DFT results

InGaZnO$_{4}$:H (R3m, 2.78% substitution on the O site, [H] = 1.4×10²¹ cm⁻³), crystal with Ga and Zn in separate layers, periodic array of neutral dopants, site beside 1 Ga and 3 Zn, at the undoped r2SCAN lattice, site symmetry m, no spin-orbit coupling by TASK on r2SCAN geometries (remark: the same calculation in HSE06 missed its lab check) -> calculated doping-induced change in the separation of the host-like conduction and valence band edges 0.231 eV
F-43m phase of GaAs with Mg-for-Ga substitution at 6.25% of the Ga positions (doping level 1.4×10²¹ cm⁻³), periodically repeated neutral dopants, lattice constants fixed at the undoped r2SCAN values, no SOC by TASK on r2SCAN geometries (remark: the same calculation in HSE06 missed its lab check) -> calculated doping-induced change in the separation of the host-like conduction and valence band edges 0.104 eV
GaAs (F-43m) with N replacing 3.12% of the As atoms (6.9×10²⁰ cm⁻³), periodically repeated neutral dopants, lattice constants fixed at the undoped r2SCAN values, no SOC by DFT (r2SCAN) (remark: the same calculation in HSE06 missed its lab check) -> calculated doping-induced change in the separation of the host-like conduction and valence band edges -0.529 eV
InGaZnO$_{4}$:Ge (R3m, 25% substitution on the In site, [Ge] = 3.1×10²¹ cm⁻³), Ga and Zn on separate crystal planes, periodically arranged neutral dopants, cell fixed to the undoped r2SCAN one, spin-orbit interaction omitted by TASK on r2SCAN geometries (remark: the same calculation in HSE06 missed its lab check) -> calculated doping-induced change in the separation of the host-like conduction and valence band edges -0.469 eV
3C-SiC (space group F-43m) with 0.926% of the Si atoms replaced by As (4.5×10²⁰ cm⁻³), periodically repeated neutral dopants, lattice constants fixed at the undoped r2SCAN values, no SOC by LAK on r2SCAN geometries (remark: the same calculation in HSE06 missed its lab check) -> calculated doping-induced change in the separation of the host-like conduction and valence band edges -0.020 eV
InGaZnO$_{4}$:Lu (R3m, 11.1% substitution on the In site, [Lu] = 1.4×10²¹ cm⁻³), Ga and Zn on separate crystal planes, periodically arranged neutral dopants, cell fixed to the undoped r2SCAN one, spin-orbit interaction omitted by LAK on r2SCAN geometries (remark: the same calculation in HSE06 missed its lab check) -> calculated doping-induced change in the separation of the host-like conduction and valence band edges 0.125 eV
InAs (F-43m) with Cd replacing 3.12% of the In atoms (5.6×10²⁰ cm⁻³), neutral dopants in a periodic supercell, lattice constants fixed at the undoped r2SCAN+rVV10 values, without SOC by HSE06 on r2SCAN geometries (remark: this method missed its lab check) -> calculated doping-induced change in the separation of the host-like conduction and valence band edges -0.015 eV
3C-SiC (space group F-43m) with 0.926% of the C atoms replaced by P (4.5×10²⁰ cm⁻³), periodically repeated neutral dopants, lattice constants fixed at the undoped r2SCAN values, no SOC by LAK on r2SCAN geometries (remark: the same calculation in HSE06 missed its lab check) -> calculated doping-induced change in the separation of the host-like conduction and valence band edges -0.049 eV
4H-SiC (P63mc) doped with 3.8×10²⁰ cm⁻³ As (0.781% of the Si sublattice), periodic supercell, dopant charge state q = 0, k site next to 4 C, undoped r2SCAN cell parameters, site point group 3m, SOC not included by LAK on r2SCAN geometries (remark: the same calculation in HSE06 missed its lab check; another form is close in energy, and other methods may prefer it) -> calculated doping-induced change in the separation of the host-like conduction and valence band edges -0.028 eV
β-Ga$_{2}$O$_{3}$:Si (C2/m) with [Si] = 3.2×10²¹ cm⁻³ (8.33% of the Ga sites), dopants: neutral and periodic, site neighbors: 4 O, lattice: undoped r2SCAN, SOC: off by HSE06 on r2SCAN geometries (remark: this method missed its lab check) -> calculated doping-induced change in the separation of the host-like conduction and valence band edges -0.288 eV
Tl-doped Ge (Fd-3m, 6.8×10²⁰ cm⁻³, 1.56 at.% substitutional Tl), neutral dopants in a periodic supercell, undoped r2SCAN lattice parameters, without SOC, CBM taken at L by TASK on r2SCAN geometries (remark: the same calculation in HSE06 missed its lab check; the band edge that is followed isn't the host's outermost in this method) -> calculated doping-induced change in the separation of the host-like conduction and valence band edges -0.122 eV
GaAs (F-43m) with Bi replacing 3.12% of the As atoms (6.9×10²⁰ cm⁻³), periodically repeated neutral dopants, lattice constants fixed at the undoped r2SCAN values, no SOC by DFT (r2SCAN) (remark: the same calculation in HSE06 missed its lab check) -> calculated doping-induced change in the separation of the host-like conduction and valence band edges -0.067 eV
InAs (F-43m) with Be replacing 3.12% of the In atoms (5.6×10²⁰ cm⁻³), neutral dopants in a periodic supercell, lattice constants fixed at the undoped r2SCAN+rVV10 values, without SOC by DFT (r2SCAN) (remark: the same calculation in HSE06 missed its lab check) -> calculated doping-induced change in the separation of the host-like conduction and valence band edges 0.039 eV
hexagonal MoSe$_{2}$ (2H, P63/mmc) with 12.5% Ta occupancy of the Mo site (2.0×10²¹ Ta atoms/cm³), bulk layered material, ordered neutral dopants, lattice constants fixed at pristine r2SCAN+rVV10 values, SOC neglected by HSE06 on r2SCAN+rVV10 geometries (remark: this method missed its lab check) -> calculated doping-induced change in the separation of the host-like conduction and valence band edges -0.148 eV
InGaZnO$_{4}$:Ta (R3m, 11.1% substitution on the Ga site, [Ta] = 1.4×10²¹ cm⁻³), Ga and Zn on separate crystal planes, periodically arranged neutral dopants, cell fixed to the undoped r2SCAN one, spin-orbit interaction omitted by LAK on r2SCAN geometries (remark: the same calculation in HSE06 missed its lab check) -> calculated doping-induced change in the separation of the host-like conduction and valence band edges 0.098 eV
SiGe (F-43m) with Sn replacing 3.12% of the Si atoms (7.3×10²⁰ cm⁻³), ordered alloy supercell, periodic charge-neutral doping, pristine r2SCAN lattice constants, SOC not included by TASK on r2SCAN geometries (remark: the same calculation in HSE06 missed its lab check) -> calculated doping-induced change in the separation of the host-like conduction and valence band edges -0.039 eV
β-Ga2O3 (C2/m) with Tl on 8.33% of the Ga sites (3.2×10²¹ cm⁻³), periodic array of neutral dopants, site beside 6 O, at the undoped r2SCAN lattice, site symmetry m, no spin-orbit coupling by DFT (r2SCAN) (remark: the same calculation in HSE06 missed its lab check) -> calculated doping-induced change in the separation of the host-like conduction and valence band edges -0.283 eV
ZnO (P63mc) with Lu on 6.25% of the Zn sites (2.6×10²¹ cm⁻³), periodic array of neutral dopants, at the undoped r2SCAN lattice, no spin-orbit coupling by LAK on r2SCAN geometries (remark: the same calculation in HSE06 missed its lab check) -> calculated doping-induced change in the separation of the host-like conduction and valence band edges 0.002 eV
InGaZnO$_{4}$:S (R3m, 6.25% substitution on the O site, [S] = 3.1×10²¹ cm⁻³), crystal with Ga and Zn in separate layers, periodic array of neutral dopants, site beside 1 Ga and 3 Zn, at the undoped r2SCAN lattice, site symmetry 3m, no spin-orbit coupling by DFT (r2SCAN) (remark: the same calculation in HSE06 missed its lab check; another form is close in energy, and other methods may prefer it) -> calculated doping-induced change in the separation of the host-like conduction and valence band edges -0.220 eV
4H-SiC (P63mc) doped with 3.8×10²⁰ cm⁻³ As (0.781% of the C sublattice), uncharged dopants in a regular array, each on a hexagonal site next to 4 silicon atoms, r2SCAN lattice as before doping, 3m symmetry at the dopant, SOC ignored by TASK on r2SCAN geometries (remark: the same calculation in HSE06 missed its lab check; another form is close in energy, and other methods may prefer it) -> calculated doping-induced change in the separation of the host-like conduction and valence band edges -0.078 eV
Ga-doped Si$_{3}$Ge (P-4m2, 6.25% of Ge sites substituted, 7.5×10²⁰ cm⁻³), ordered alloy supercell, periodic charge-neutral doping, pristine r2SCAN lattice constants, SOC not included by LAK on r2SCAN geometries (remark: the same calculation in HSE06 missed its lab check) -> calculated doping-induced change in the separation of the host-like conduction and valence band edges -0.043 eV
GaAs (F-43m) with Mg replacing 1.56% of the Ga atoms (3.4×10²⁰ cm⁻³), periodically repeated neutral dopants, lattice constants fixed at the undoped r2SCAN values, no SOC by TASK on r2SCAN geometries (remark: the same calculation in HSE06 missed its lab check) -> calculated doping-induced change in the separation of the host-like conduction and valence band edges 0.000 eV
GaN (P63mc) with Si on 2.78% of the Ga sites (1.2×10²¹ cm⁻³), periodic array of neutral dopants, at the undoped r2SCAN lattice, no spin-orbit coupling by TASK on r2SCAN geometries (remark: the same calculation in HSE06 missed its lab check) -> calculated doping-induced change in the separation of the host-like conduction and valence band edges -0.036 eV
2H-MoS2 (P63/mmc) with Ta on 2% of the Mo sites (3.7×10²⁰ cm⁻³), bulk layered crystal, periodic array of neutral dopants, at the undoped r2SCAN+rVV10 lattice, no spin-orbit coupling by TASK on r2SCAN+rVV10 geometries (remark: the same calculation in HSE06 missed its lab check; the band edge that is followed isn't the host's outermost in this method) -> calculated doping-induced change in the separation of the host-like conduction and valence band edges -0.032 eV